Computed values

When RuO2F [Pnna] is calculated with HSE06, the computed minimum vertical gap between the valence and conduction bands is 2.48 eV.

We ran HSE06 on SbSCl [Pnma] and found that its computed minimum vertical gap between the valence and conduction bands is 2.51 eV, its computed Eg^SOC is 2.21 eV and its computed min. direct gap (incl. SOC) is 2.40 eV.